First-principles data

r2SCAN gives Cu4MnHf [F-43m] a CIELAB lightness L* of 80, an a* coordinate in CIELAB color space of 0.00, a CIE b* of 7 and a metric chroma C*ab of 7.